Simulation summary

rhombohedral HfZn<sub>3</sub>Ga<sub>3</sub> in No. 166, zinc-site nickel, 16.7% Ni doping by vdW-DF3-opt2 => D(E) averaged from about 0.4 eV below to about 0.4 eV above E<sub>F</sub> 0.470 states/eV per atom
hexagonal NbSe<sub>2</sub> in No. 194, niobium-site lithium (site 1 of 2), 1 of 12 replaced by optB88-vdW => D(E) averaged from about 0.4 eV below to about 0.4 eV above E<sub>F</sub> 0.628 states/eV per atom
tetragonal Sr<sub>2</sub>Si<sub>2</sub>S<sub>5</sub>O in No. 139 by r²SCAN (remark: doubtful: the cell and its end members may not have kept one structure) => mixing energy relative to SrSiO<sub>3</sub> and SrSiS<sub>3</sub> in the Pm-3m structure 48.49 meV per atom
PtNi3Cu2Al4 in P3m1, Ga substituting for Al (next to 3 Al, 2 Ni and 3 Pt), 1 in 16 by r2SCAN+SOC (remark: doubtful: it includes the strain energy of another functional's geometry) => ΔE<sub>sub</sub> 0.43 eV
monoclinic Cs<sub>4</sub>LiAg<sub>3</sub>Ti<sub>2</sub>Te<sub>8</sub> in No. 5 by PET-MAD-S 1.6 (machine-learned potential) => cell volume per atom 36.2 Å³/atom
Ir2I5Br in Cm by r2SCAN+rVV10 => cell volume per atom 31.8 Å³/atom
trigonal CdHgZnSe<sub>3</sub> in No. 156 by r2SCANh => theoretical largest energy gap near the Fermi level 0.865 eV, theoretical gap between the highest occupied and lowest unoccupied levels 0.865 eV
(10-10) hexagonal Co<sub>2</sub>Pd surface in No. 189, 15.5 Å thick film by r²SCAN => γ<sub>surf</sub> 1.89 J/m²
monoclinic PbSn<sub>5</sub>Se<sub>2</sub>S<sub>4</sub> in No. 5 by r²SCAN (remark: doubtful: the cell and its end members may not have kept one structure) => mixing energy relative to PbSn<sub>5</sub>Se<sub>6</sub> and PbSn<sub>5</sub>S<sub>6</sub> in the C2/m structure 2.187 meV per atom
Ta2NbB6 in P-31m, Zr substituting for Ta, 1 in 6 by PBEsol => ΔE<sub>sub</sub> -1.11 eV
NiBi<sub>2</sub>F<sub>8</sub>, bismuth-site tin in a sheet, 1 of 6 replaced by PBEsol (remark: not the ground state) => total spin moment per cell 7 μB, highest spin moment of any atom 1.678 μB
trigonal Ti<sub>6</sub>NO in No. 163 by LDA (remark: doubtful: it includes the strain energy of another functional's geometry) => formation energy per atom -1.47 eV per atom